KP3Zn4(10-14) slab (space group R-3m) by r²SCAN -> ionization potential 3.66 eV